DFT results

As2Te2S in C2/m, (20-1) surface
functional: r²SCAN+rVV10
surface energy: 0.30 J/m²